First-principles data

CuAu-ordered GaAlAs2 (ε_biax = +1.5% in the (110) plane) was studied in PBE+D3, where its volume per atom equals 23.7 Å^3/atom.
cubic perovskite TiBaO3 (at 3 GPa) was studied in MACE-MPA-0 (machine-learned potential), where its bulk elastic modulus equals 186 GPa. Experimentally, TiBaO3 (cubic perovskite, Pm-3m) at ambient pressure has a bulk modulus of 200 GPa.
Within r2SCAN, PtNiSi2 (P4mm) is found to have a theoretical band gap Eg of 0.00 eV.
SbB5N6 (Cm) was studied in rev-vdW-DF2, where its heat of formation equals -0.96 eV per atom.
Mg3Zn5S8 (Pm) (-1% biaxial strain in the (100) plane) was studied in PET-OMAD-S (machine-learned potential), where its ΔE vs. the undeformed cell equals 1.393 meV atom⁻¹ and its average in-plane normal stress (+ tensile, − compressive) equals -1.091 GPa.
Within PBEsol, Pt4YLaSi4 (Cmmm, no. 65) (under uniaxial strain of +0.5% in the [100] direction) is found to have a volume per atom of 17.8 Å^3/atom.
Within LDA, MoHfO5 (I4mm, no. 107) (remark: doubtful: it includes the strain energy of another functional's geometry) is found to have a heat of formation of -2.77 eV per atom.
Within PBE0@PBE, Zn3LuPAs2 (P-6m2, no. 187) (under uniaxial strain of -1% in the [0001] direction) is found to have a theoretical minimum direct band gap of 2.355 eV.